Within r²SCAN, the Sc-Mg-Co compound Sc5MgCo4 [P4/mmm, #123] is found to have a maximum magnetic moment on an individual atom of 1.28 μ_B, a saturation magnetic polarisation J_s of 0.10 T, a Fermi-level spin polarization magnitude of 38 % and an E(lowest non-FM order) − E(FM) of 6 meV per magnetic atom.
the Mn-Pt-Cu compound MnPt4Cu3 [R-3m, #166] was studied in r²SCAN, where its net spin moment equals 0.00 μB per atom.
WAlB MAB phase was studied in derived from r2SCAN and from the RPA on formation and cohesion (on r2SCAN's orbitals), where its absolute difference between the RPA and DFT formation energies equals 0.02 eV per atom.
Within r²SCAN, the gadolinium scandium oxide Gd3ScO6 [Ia-3, #206] is found to have a calculated density of 6.91 g/cm3, an energy relative to competing phases of 42 meV per atom and an atomization energy per atom of 7.03 eV per atom.
Within r²SCAN, ZrTi2Ge [Cmcm] is found to have a calculated density of 5.97 g/cm3, an energy relative to competing phases of 4 meV per atom, an atomization energy per atom of 5.35 eV per atom and an electronic density of states at the Fermi level N(E_F) of 0.69 per eV per atom.
Within r2SCAN0, the magnesium hafnium oxide MgHfO3 [R3c, #161] is found to have a theoretical band gap of 8.18 eV.
Within r2SCAN+U+rVV10, Cu(IO3)2 [P21/m, #11] is found to have a compression modulus of 43 GPa.
Within r2SCAN+rVV10, the (001) surface of calcium mercury arsenide Ca2HgAs2 [Cmc21, #36] (remark: may be polar) is found to have a surface energy σ of 0.81 J/m^2.